ωB97X-D3(BJ) predicts that the abstraction GeCl4(g) + CH3(g) → GeCl3(g) + CH3Cl(g) has an activation entropy ΔS‡ at 298 K and 1 bar for the doublet pathway from isolated reactants of -116.1 J/(mol K) and a vibrational zero-point component of Δ‡H on the doublet PES referenced to the separated reactants of 11.6 kJ/mol.